First-principles data

pristine Co(0001), surface Co atom (bonded to 9 Co, and to Si of the adsorbate; 0.1 Å below the adsorbate-free surface's top heavy atom) beside reacted Si(nPr)Cl3 (split into C3H7ClSi (on Co) and 2 × Cl (on Co)), coverage 1.19 per nm² by RPBE ΔSCF on r2SCAN+rVV10 geometries (remark: its lab check passed, but had no case like this; other products may be lower; about the mean of a spin-split line) → Co 2p3/2 chemical shift referenced to the substrate's own Co 2p3/2 line 0.04 eV